Within rVV10, C2N2S in Cmce, no. 64 is found to have a photon energy at which the absorption coefficient reaches 10 μm⁻¹ of 4.759 eV, a power reflection coefficient at 589 nm of 9.590 %, an optical constant n at 589 nm of 1.897, an optical extinction coefficient at a wavelength of 589 nm of 0.000, an optical constant n at 193 nm of 2.357 and an optical extinction coefficient at a wavelength of 193 nm of 1.687.
ordered In0.375Ga0.625As in R3m, no. 160 (under 4 GPa) was studied in r²SCAN, where its a equals 4.047 angstrom, its c equals 79.76 angstrom, its density equals 5.691 g/cm3, its average nearest-neighbor distance ⟨dNN⟩ equals 2.450 angstrom, its d_min(Ga–first shell) equals 2.403 angstrom and its d_max from Ga to its first coordination shell equals 2.456 angstrom.
Ta5NbC3 in P31m (on the lattice of Hf5NbC3) was studied in HSE, where its computed band gap Eg equals 0.00 eV.
Within MEAM (force field), MnNi2 in Cmcm, no. 63 (remark: not the ground state) is found to have a lowest zone-center optical phonon frequency (negative if imaginary) of 121.6 1/cm.
Within GGA-PBEsol, LiLuPtGe in F-43m is found to have a lowest zone-center optical phonon frequency (negative if imaginary) of 131.2 1/cm and a birefringence Δn (ne − no) of 0.000.
HfTiAsSb in P63mc, no. 186 was studied in HSE, where its V/N equals 21.0 Å3/atom.
Cs2AuP in Cmcm was studied in GGA-PBEsol, where its ΔHf equals -0.47 eV atom⁻¹.
Ti6Ga2C in P4/mmm, no. 123 was studied in PET-OMat-S (machine-learned potential), where its B0 equals 127 GPa.
Within BLYP+D3, LuAgS2 in I41md, no. 109 (remark: doubtful) is found to have a V/N of 20.9 Å3/atom.
Within PBEsol+DMFT, ReCoIn in I4mm, no. 107 is found to have a largest local d moment surviving at long times in the paramagnet of 0.280 Bohr magnetons, a max. instantaneous d moment of 1.439 Bohr magnetons and a QP mass enhancement of 1.289.
CuGeP2 in Cm was studied in BEEF-vdW (remark: doubtful: it includes the strain energy of another functional's geometry), where its energy per atom referenced to the I-42d atomic arrangement equals 12.83 meV/atom.
Within r²SCAN, Mn2Co3PtNi2 in Pmm2, no. 25 is found to have a V/N of 12.2 Å3/atom.